Simulation summary

Compound  Symmetry  Functional  Energy relative to the ordered Pna21 structure [meV atom⁻¹]
ZnSnN2  Pmn21  DFT (PBEsol)  91.52